First-principles data

Task: estimate the optB88-vdW//rev-vdW-DF2 result for the reaction TaI₂* + H* → TaI* + HI* on Si-terminated TaSi₂(101̄2) (remark: the same calculation in rev-vdW-DF2 missed its lab check; the surface itself rearranges).
Answer: E_act vs. separately adsorbed reactants 1.57 eV

Q: What does r2SCAN + defect scattering theory give for off-center Cl on the Ta site in Al₃Ta (tantalum trialuminide) [I4/mmm, No. 139] (D0_22 structure) (remark: not checked against measurements; only the initial slope, as a whole at.% may add far less; spin-orbit coupling would change it)?
A: The orientationally averaged specific residual resistivity (dilute limit) is 96.1 μΩ cm per at.%, the dρ_0,a/dc (c → 0) is 107 μΩ cm per at.% and the c-axis residual resistivity per atomic percent in the dilute limit is 74.1 μΩ cm per at.%.

Task: estimate the r2SCAN+rVV10 result for the reaction SiMe3(NMe2) → SiMe3* + NMe2* (dissociative adsorption) on bare Si(100), with buckled dimers (p(2×2)) (1.18 nm² cell) (remark: not checked against measurements).
Answer: pre-reaction adsorption energy, negative when bound -1.70 eV and reaction energy from separated reactants to product -2.53 eV

Task: estimate the r2SCAN+rVV10 result for a C atom (in C5H13OSi; bonded to H, O and 2 C) of the adsorbed product of the step O-SiMe2(NMe2)* + iPrOH → O-SiMe2(OiPr)* + HNMe2 (earlier: SiMe2(NMe2)2 binds at O-H and loses NMe2 as HNMe2) on α-cristobalite SiO₂ (101) with silanol number αOH = 4.9 nm⁻² (single silanols) (at a coverage of 0.61/nm²) (remark: the product may have lower forms).
Answer: C-H bond distance 1.10 Å, C-O bond distance 1.46 Å, lower end of the C–C bond-length range 1.51 Å, longest C–C bond length 1.52 Å and height along the surface normal, measured from the adsorbate-free slab's topmost heavy atom 2.3 Å